gold tin antimonide Au2SnSb (space group P4/mmm) | DFT (r2SCAN) | average volume per atom 23.1 A^3/atom
ordered In0.2Al0.8As (space group I-4m2) | r2SCAN+rVV10 | average volume per atom 23.7 A^3/atom
potassium platinum selenide KPt2Se3 (space group R-3m) | optB86b-vdW | average volume per atom 25.2 A^3/atom
intermetallic ScVCrGa (space group F-43m) | DFT (r2SCAN) | average volume per atom 16.5 A^3/atom